DFT results

| Formula | Space group | System | Method | Remark | Result |
|---|---|---|---|---|---|
| HfO2 | Pca21 | N on O's site, charge 0, spin 1/2, on the O site with 3 Hf at a mean 2.10 Å, about C1 symmetry, nucleus: O with 4 Hf at 2.13 to 2.24 Å, 2.78 Å from the atom with the most spin | HSE06 hybrid DFT | the electron may be partly the host's own | p-orbital spin population in the atom's PAW sphere 0.019 electrons |
| Al0.67Sc0.33N (wurtzite), La content 8.33% of cation sites | - | biaxially strained (0%) (0001) film, single Al28Sc16La4N48 SQS, coherent polarization reversal through the layered hexagonal phase | DFT (PBEsol) | not checked against measurements | activation barrier for ferroelectric switching 263.5 meV per formula unit; energy offset of the reversed-polarization state from the starting state, without dopant migration 10.7 meV per formula unit; P_s = ΔP/2 along the c axis 102.6 μC cm⁻² |
| Ru | Fm-3m, no. 225 | Pd_Ru at the ISF on the (111) plane | r2SCAN (VASP) | - | relaxation volume at a bulk-like site far from the fault plane 1.2 Å^3 |
| aqueous conversion of [Mo(OH)4(H2O)2] (octahedral, triplet) to [Mo(OH)4(H2O)] (trigonal bipyramidal, triplet) | - | equation balanced using liquid H2O | ωB97M-V/SMD//B3LYP-D4 with 12 explicit outer waters and a learned potential's vibrations | not checked against measurements; unsure by about 10 kJ/mol | standard-state Gibbs free energy change (25 °C) 23.0 kJ/mol |
| B3 AlP | - | As incorporated on the P sublattice, uncharged | r2SCAN meta-GGA | - | As–Al distance to the 4 nearest Al neighbors 2.43 Å; As–Al bond-stretching stiffness for each of the 4 Al atoms closest to As 6.4 eV/Å² |
| bare Cu(111) | - | surface Cu atom (bonded to 9 Cu, and to S of the adsorbate; 0.1 Å above the adsorbate-free surface's top heavy atom; one of 4 alike) beside reacted Me2S2 (split into 2 × CH3S (on Cu)), coverage 1.14 per nm² | PBEsol ΔSCF on r2SCAN+rVV10 geometries | its lab check passed, but had no case like this; other products may be lower | copper 2p3/2 electron binding energy below the Fermi level after calibration against a single experimental peak 932.78 eV; ΔE_B(Cu 2p3/2) relative to the substrate line -0.03 eV |
| Pd2Al | Pnma, no. 62 | - | rev-vdW-DF2 | - | volume per atom 14.5 Å3/atom |
| CH3C(CH)CH/W(110) adsorption system | - | - | rev-vdW-DF2 | - | q_ads (Bader) -1.32 e; ΔΦ (after minus before adsorption) at one adsorbate per 1.14 nm² -0.49 eV; maximum harmonic vibrational wavenumber of the adsorbate 3023 cm⁻¹ |